Task: estimate the DFT-r2SCAN result for CaH (P4/nmm).
Answer: product of λ and the phonons' mean square energy in r2SCAN 702 meV² and logarithmic mean energy of the phonons that couple in r2SCAN 29.2 meV